Calculated properties

YSF in R-3m | r2SCAN meta-GGA | ab-plane hole mass 0.71 m_0 | hole effective mass along the c axis 2.5 m_0
ZnNi3B4O10 in P1 | r²SCAN+U | effective mass of holes at 8° to the a-axis 15 m_0 | hole mass 24° off [011] 20 m_0 | hole mass 5° off [11−1] 45 m_0
Sr2EuCu2NbO8 in I4/mcm | r2SCAN meta-GGA | ab-plane hole mass 0.54 m_0
CoTiNbO6 in P42nm | r²SCAN+U | ab-plane hole mass 1.9 m_0 | hole effective mass along the c axis 2.0 m_0
Co2GeF8 in P-1 | r²SCAN+U | hole mass 9° off [111] 38 m_0
LiScTeSe in P3m1 | r²SCAN+rVV10 | ab-plane hole mass 0.30 m_0 | hole effective mass along the c axis 3.9 m_0
RbLi4NbO5 in P-1 | r2SCAN meta-GGA | a-axis hole effective mass 1.3 m_0 | effective mass of holes at 10° to the ac-plane normal 22 m_0
Sr4AsCl5 in C2/m | r²SCAN+rVV10 | b-axis hole mass mh,b 0.46 m_0 | hole effective mass at 14° from the c axis 33 m_0
KTl2PO4 in Pmn21 | r²SCAN+rVV10 | hole effective mass along the c axis 0.46 m_0 | a-axis hole effective mass 0.54 m_0 | b-axis hole mass mh,b 2.5 m_0
K2CdF4 in Pbam | r2SCAN meta-GGA | hole effective mass along the c axis 8.4 m_0 | b-axis hole mass mh,b 9.9 m_0 | a-axis hole effective mass 19 m_0
Ag2SiTe3 in Cc | r²SCAN+rVV10 | hole effective mass at 8° from the normal to the ab plane 0.22 m_0 | b-axis hole mass mh,b 0.94 m_0 | effective mass of holes at 8° to the a-axis 2.9 m_0
Rb4Au2BiSb in Amm2 | r²SCAN+rVV10 | hole effective mass along the c axis 1.4 m_0 | b-axis hole mass mh,b 2.7 m_0 | a-axis hole effective mass 2.8 m_0